Simulation summary

According to PBE+D3(BJ), alarsite (AlAsO4) (uniaxially strained by +1.6% along [0001]) has a calculated minimum direct energy gap of 3.761 eV. According to PBEsol+SOC, Ti4SSe6Te in #156 (using the Hf4SSe6Te cell parameters) (remark: doubtful) has a DOS near EF (about ±0.4 eV) of 0.379 states/eV per atom. At the r²SCAN level, Sn3Ge2Pb in #156 shows a DOS near EF (about ±0.2 eV) of 0.161 states/eV per atom. According to GGA-PBE, Pt3Fe in #221 (using the Co3Fe cell parameters) (remark: without LO-TO splitting) has a highest phonon wavenumber at q = 0 (without LO–TO splitting) of 360 cm^-1.